compound, symmetry, system, functional, remark, result
ordered Cd3SnS2Te0.5Se1.5, Fmm2, -, PET-OMat-S (machine-learned potential), -, volume 23.9 A^3/atom
Pd2CuAgBr12, C2/m, -, r²SCAN+D3(BJ), -, volume 27.8 A^3/atom
RbFrSb3, Fmmm, "neutral antimony-site vacancy (site 1 of 2), 30-atom simulation cell", DFT (r2SCAN), -, average outward movement of the atoms coordinating the defect site 0.178 Å; greatest distance moved by any host atom 0.185 Å
SrPdZnGe2, I-4m2, "neutral Sr interstitial, 25-atom cell", DFT (r2SCAN), -, DOS within ~0.4 eV of E_F 0.279 states/eV per atom
ordered Ga0.625Al0.375P0.625As0.375, P1, "neutral aluminum-on-gallium antisite defect (site 4 of 5), 32-atom simulation cell", CAM-B3LYP, -, calculated maximum gap around the Fermi energy 3.779 eV; calculated ε(lowest unoccupied) − ε(highest occupied) 3.779 eV
Pt2TiScCa, I-4m2, "tantalum on the scandium site, substituted fraction x = 1/5", DFT (r2SCAN), -, substitution energy E_sub 1.14 eV
Bi2S2Te, R-3m, "nanosheet, 1L nanosheet", r²SCAN+D3(BJ), -, ΔH_f -0.30 eV atom⁻¹
rock salt lead monosulfide, -, "tantalum on the lead site, substituted fraction x = 1/16", LAK, "doubtful: the moment doesn't fit the electron count, so bands are partly filled on this k-mesh", total spin moment m_s of the cell 1.759 μ_B; maximum spin magnetic moment on a single atom 1.125 μ_B